Simulation summary

We ran transition-state theory on r²SCAN+rVV10 (no better than guessing on published processes) on the initial uptake of trichloro(cyclopentadienyl)hafnium with no inhibitor on bare C54-TiSi2(001) versus amorphous SiO2 with 4.1 OH per nm² (precursor at 10 Pa) (remark: this method missed its lab check on sticking probabilities; first steps on ideal surfaces, not a film's selectivity; one patch of a glass that a learned potential made; the slab has a lower form; this approach missed its lab check on selectivity; uptake on SiO2 may be too low; uptake on TiSi2(001) may be too high) and found that its log₁₀ of the uptake selectivity ratio, TiSi2(001) over SiO2, at 150 °C is 1.2, its log₁₀ of the uptake selectivity ratio, TiSi2(001) over SiO2, at 250 °C is 2.2 and its log₁₀ of the uptake selectivity ratio, TiSi2(001) over SiO2, at 350 °C is 2.8.